DFT results

PBEsol gives the (110) face of sodium chloride (NaCl) (4.0 Å film) a nearest-neighbor distance averaged over all atoms of 2.636 Å, a separation of the film's two opposite outermost atomic planes of 2.054 Å and a separation of the closest pair of atoms of 2.636 Å. PBEsol gives the (10-11) surface of TiO2 (space group P3221) (7.8 Å film) a nearest-neighbor distance averaged over all atoms of 1.808 Å, a separation of the film's two opposite outermost atomic planes of 5.213 Å and a separation of the closest pair of atoms of 1.796 Å. PBEsol gives the (11-20) face of Fe-Pd compound FePd (space group R-3m) (4.0 Å film) a nearest-neighbor distance averaged over all atoms of 2.503 Å, a separation of the film's two opposite outermost atomic planes of 2.671 Å and a separation of the closest pair of atoms of 2.297 Å. PBEsol predicts that the (100) face of cobalt palladium silicide (CoPdSi₂) (space group P2₁) (13.8 Å film) has a nearest-neighbor distance averaged over all atoms of 2.363 Å, a separation of the film's two opposite outermost atomic planes of 12.23 Å and a separation of the closest pair of atoms of 2.284 Å. PBE gives the (10-10) surface of TaN (space group P-62m) (7.5 Å film) a nearest-neighbor distance averaged over all atoms of 2.092 Å, a separation of the film's two opposite outermost atomic planes of 5.629 Å and a separation of the closest pair of atoms of 2.055 Å. PBEsol gives the (110) face of ordered Sc₀.₆In₀.₄N (space group I4/mmm) (6.8 Å film) a nearest-neighbor distance averaged over all atoms of 2.211 Å, a separation of the film's two opposite outermost atomic planes of 4.667 Å and a separation of the closest pair of atoms of 2.149 Å. PBEsol gives the (110) face of Sc-Ta-Ru compound ScTaRu₂ (space group Fm-3m) (4.4 Å film) a nearest-neighbor distance averaged over all atoms of 2.549 Å, a separation of the film's two opposite outermost atomic planes of 2.726 Å and a separation of the closest pair of atoms of 2.482 Å. PBE predicts that the (010) face of hafnium titanium nitride (HfTiN) (space group Cmmm) (3.8 Å film) has a nearest-neighbor distance averaged over all atoms of 2.103 Å, a separation of the film's two opposite outermost atomic planes of 2.861 Å and a separation of the closest pair of atoms of 2.077 Å.